DFT results

With DFT-r2SCAN, we obtain for KMgAlF₆ (Imma) a heat of formation of -3.7 eV/atom. Calculations on Dy₃CoGaS₇ (P6₃) with a test of r2SCAN's magnetic order (no splitting calculated) yield an average altermagnetic spin splitting (HSE06) of 0.000 eV. Calculations on LuUO₄ (P4/mmm) with DFT-PBEsol yield a computed energy band gap of 0.0 eV. Calculations on TaRuOs (Pnma) with DFT-PBE yield a computed energy band gap of 0.0 eV.